Calculated properties

formula & space group & system & functional & result & experimental value \\
\hline
3C-silicon carbide & F-43m & uniaxial strain ∥ [001]: +2.4% & GLLB-SC & orientationally averaged effective hole mass (harmonic average) 0.554 m₀ & unstrained SiC (3C, F-43m): hole mass = 0.45 m_e \\
In$_2$GaSe$_3$ & - & two-dimensional structure, uniaxial Δa/a$_0$ = -1%, with a the shortest lattice vector & PBEsol & orientationally averaged effective hole mass (harmonic average) 2.878 m₀; E$_{strain}$ 0.634 meV/atom; uniaxial stress as force per unit width (positive for tension) -0.576 N/m & - \\